Compound & Symmetry & Theory & Energy spacing of the two uppermost valence bands [eV] \\
\hline
Na4Ti5O12 & C2/m & r²SCAN & 0.03 \\
hexagonal LiI & - & r2SCAN+rVV10 & 0.00 \\
Rb2BiF7 & C2/c & r²SCAN & 0.00 \\
AgBr3 & R-3m & r2SCAN+rVV10 & 0.00 \\
KPSe2S & Immm & r2SCAN+rVV10 & 0.20 \\
YAg3Se3 & R-3 & r²SCAN & 0.00 \\
Ba3SrMg4F16 & Cm & r²SCAN & 0.04 \\
C13H17N3OS & P-1 & r2SCAN+rVV10 & 0.16 \\
TlCaBiI6 & P312 & r2SCAN+rVV10 & 0.33 \\
CaMg5As4 & P-3m1 & r²SCAN & 0.23 \\
IrAs3O9 & P-1 & r²SCAN & 0.03 \\
CsSrP & P4/nmm & r2SCAN+rVV10 & 0.00 \\
NaTbF4 & I41/amd & r²SCAN & 0.10 \\
Sr2Mg2GeSi & P-6m2 & r²SCAN & 0.00 \\
Cs3LaU2O9 & P-3m1 & r²SCAN & 0.00 \\
TlAl(CO3)2 & R-3 & r²SCAN & 0.23 \\